DFT results

We ran ωB97M-V//r2SCAN+rVV10 with a CCSD(T) cluster correction on the etch step (*Si)SiBr3 → *SiBr + SiBr2(g) (SiBr2 leaving) on Si(111) with every top Si atom bearing a single H (1.15 nm² surface cell) (remark: r2SCAN+rVV10 missed its lab check on barriers) and found that its activation energy barrier is 1.87 eV, its reverse barrier height referenced to the adsorbed products is 0.41 eV and its overall activation energy with desorption included, taken as the largest climb from any state to a later one is 1.87 eV.